First-principles data

FeCoPt₅ in R3m, #160 | optPBE-vdW (remark: doubtful: it includes the strain energy of another functional's geometry) | formation enthalpy -0.08 eV atom⁻¹
Ba₂AuNiSb₂ in P6̄m2, #187 | MACE-MPA-0 (machine-learned potential) | formation enthalpy -0.75 eV atom⁻¹
WRuCoAl₉ in R3, #146 | PET-OMat-S (machine-learned potential) | formation enthalpy -0.24 eV atom⁻¹
TaNb₂Mo₃ in I4/mmm, #139, I4/mmm ordering, 56% unlike pairs | PBEsol | formation enthalpy -0.15 eV atom⁻¹